{"compound": "In-Ga-O in the amorphous phase (In:Ga at. ratio 1:2)", "system": "In atom (neighbours O at 2.12, 2.16, 2.16, 2.17, 2.24 and 2.29 Å; nearest metal Ga at 3.16 Å; 5.08 Å from the defect) at an O vacancy (charge +1; the missing O was bonded to 2 In and 2 Ga; nearest metals Ga at 1.7 Å, In at 2.0 Å, In at 2.4 Å, Ga at 2.5 Å and Ga at 3.4 Å)", "method": "LAK on r2SCAN geometries", "remark": "not checked against measurements; a learned potential made the glass; the isotropic part lacks core polarization; this form is never the stable one in HSE06", "isotropic ¹¹⁵In hyperfine coupling [MHz]": 72.2, "principal ¹¹⁵In hyperfine value (smallest in size) [MHz]": 69.5, "principal ¹¹⁵In hyperfine value (middle in size) [MHz]": 69.8, "principal ¹¹⁵In hyperfine value (largest in size) [MHz]": 77.2}
{"compound": "a-InGaZnO (In:Ga:Zn = 2:3:1)", "system": "In atom (neighbours O at 2.03, 2.07, 2.09, 2.21 and 2.28 Å; nearest metal Zn at 2.93 Å; 2.31 Å from the defect) at an O vacancy (charge +1; the missing O was bonded to 1 In and 2 Ga; nearest metals Ga at 1.8 Å, Ga at 2.0 Å, In at 2.3 Å, Ga at 3.4 Å and Zn at 3.6 Å)", "method": "r²SCAN", "remark": "not checked against measurements; a learned potential made the glass; this method's Ga and In couplings were 30 to 70% too small in two measured radicals; the isotropic part lacks core polarization; this form is never the stable one in HSE06", "isotropic ¹¹⁵In hyperfine coupling [MHz]": 123, "principal ¹¹⁵In hyperfine value (smallest in size) [MHz]": 118, "principal ¹¹⁵In hyperfine value (middle in size) [MHz]": 118, "principal ¹¹⁵In hyperfine value (largest in size) [MHz]": 134}